Within DD-r2SCAN, substitutional Be in silicon (lowest-energy configuration for each charge state) is found to have a relaxation volume for q = -1, E_F at the VBM of -6.4 Å³, a V_rel (q = -1, E_F = CBM) of -3.7 Å³, a formation energy shift per percent of tensile biaxial (001) strain, q = -1, at E_F = E_V of 50 meV/%, a strain derivative of the defect formation energy for uniaxial stress along [110] (tensile strain positive), charge state -1, E_F at the VBM, minimum over defect orientations of -1 meV/% and a formation energy change per unit tensile strain under [110] uniaxial stress, highest value over orientations, q = -1, E_F at the valence band maximum of 48 meV/%.